Calculated properties

[LAK with a full core hole on r2SCAN geometries] a-InGaZnO4 at a low density of 5.24 g/cm³, O atom (neighbours Zn at 1.92 Å (which has 4 O), Zn at 1.97 Å (4 O), Zn at 2.13 Å (4 O), In at 2.17 Å (6 O)), defect-free, quenched sample 5, 1 eV broadening, energy scale calibrated to ZnO's measured peak (remark: such values missed their lab check; a learned potential made the glass): O K-edge absorption threshold (taken at a cross-section of 0.25 Mb) = 531.96 eV, normalized first moment of the O K-edge XAS spectrum over 528–548 eV = 538.42 eV, photon energy of the 1st of 2 absorption maxima at the oxygen K edge = 534.5 eV, energy of the 2nd of 2 maxima in the oxygen K-edge X-ray absorption spectrum = 540.6 eV